DFT results

Au3Co3Sn2 in No. 6 by DFT-PBEsol → mean distance from the Sn site to its 12 nearest neighbours 2.850 Å